MgAg on InP(001) | r²SCAN with HSE06 band edges (remark: this method failed its lab check) | electron Schottky barrier: 0.22 eV | hole Schottky barrier: 1.11 eV
Zr2Ag/AlGaN2(10-10) metal-semiconductor junction | r²SCAN with HSE06 band edges (remark: this method failed its lab check) | electron Schottky barrier: 1.16 eV | hole Schottky barrier: 3.02 eV
Y3Si5 on Si(110), with segregated Sb | r²SCAN with HSE06 band edges (remark: this method failed its lab check) | electron Schottky barrier: 0.31 eV | hole Schottky barrier: 0.80 eV
RhGe/GaSb(100) metal-semiconductor junction | r²SCAN with HSE06 band edges (remark: this method failed a lab check: a barrier's change between two contacts on one III–V crystal; this method failed a lab check: a barrier's change between two nitrides or other such compounds on Si or Ge) | electron Schottky barrier: 0.37 eV | hole Schottky barrier: 0.17 eV